We ran r²SCAN on Mg2Cu3Zn [P63/mmc] and found that its modulus of rigidity is 46 GPa and its modulus of elasticity in tension is 120 GPa. When Cs2CdGeTe4 [I-42m] is calculated with r2SCAN+rVV10, the modulus of rigidity is 10 GPa and the modulus of elasticity in tension is 26 GPa. We ran r²SCAN on Tm2SnS5 [Imm2] and found that its modulus of rigidity is 26 GPa and its modulus of elasticity in tension is 65 GPa. When Ta3V3C [I41/amd] is calculated with r²SCAN, the modulus of rigidity is 93 GPa and the modulus of elasticity in tension is 243 GPa. When Na2PbNiO4 [P2/c] is calculated with r2SCAN+U, the modulus of rigidity is 61 GPa and the modulus of elasticity in tension is 154 GPa. When Sc2TiB4N [R-3m] is calculated with GGA-PBEsol, the modulus of rigidity is 213 GPa and the modulus of elasticity in tension is 484 GPa. When CsNiO2 [Cmce] is calculated with r2SCAN+U, the modulus of rigidity is 8 GPa and the modulus of elasticity in tension is 22 GPa. When PaAsSe [P4/nmm] is calculated with GGA-PBEsol, the modulus of rigidity is 53 GPa and the modulus of elasticity in tension is 137 GPa. When LiBeAs [P4/nmm] is calculated with r²SCAN, the modulus of rigidity is 38 GPa and the modulus of elasticity in tension is 93 GPa. We ran r²SCAN on GaAl4As5 [R3m] and found that its modulus of rigidity is 45 GPa and its modulus of elasticity in tension is 113 GPa. We ran r2SCAN+rVV10 on MgGa2As2Te2S2 [P-3m1] and found that its modulus of rigidity is 20 GPa and its modulus of elasticity in tension is 51 GPa. When Sc2BeBSe [P-6m2] is calculated with r²SCAN, the modulus of rigidity is 84 GPa and the modulus of elasticity in tension is 202 GPa. When Na2InAlSn4 [Cc] is calculated with r2SCAN+rVV10, the modulus of rigidity is 21 GPa and the modulus of elasticity in tension is 54 GPa. When ScSi2 [Cmcm] is calculated with r²SCAN, the modulus of rigidity is 74 GPa and the modulus of elasticity in tension is 175 GPa. We ran r²SCAN on GaAl6Sb7 [R3m] and found that its modulus of rigidity is 33 GPa and its modulus of elasticity in tension is 82 GPa. When BaZn13 [Fm-3c] is calculated with r²SCAN, the modulus of rigidity is 60 GPa and the modulus of elasticity in tension is 144 GPa. When Y4MgAg3 [Im-3m] is calculated with GGA-PBEsol, the modulus of rigidity is 29 GPa and the modulus of elasticity in tension is 77 GPa. When YAgGa6 [P4/mmm] is calculated with r²SCAN, the modulus of rigidity is 19 GPa and the modulus of elasticity in tension is 54 GPa. When PbHfSiO5 [P-1] is calculated with r²SCAN, the modulus of rigidity is 61 GPa and the modulus of elasticity in tension is 150 GPa. We ran r²SCAN on Cs2CuVTe3S [P-1] and found that its modulus of rigidity is 6 GPa and its modulus of elasticity in tension is 16 GPa. When Ag2HgSnTe4 [I-4] is calculated with r2SCAN+rVV10, the modulus of rigidity is 13 GPa and the modulus of elasticity in tension is 35 GPa. We ran r2SCAN+U on CaV2O6 [C2/m] and found that its modulus of rigidity is 30 GPa and its modulus of elasticity in tension is 69 GPa. When Li2Si2O5 [Aem2] is calculated with r²SCAN, the modulus of rigidity is 43 GPa and the modulus of elasticity in tension is 108 GPa. When Li2Si2O5 (amorphous) is measured, the shear modulus is 30 GPa and the Young's modulus is 81.1 GPa. We ran r²SCAN on Nb2VC2 [C2/m] and found that its modulus of rigidity is 139 GPa and its modulus of elasticity in tension is 347 GPa.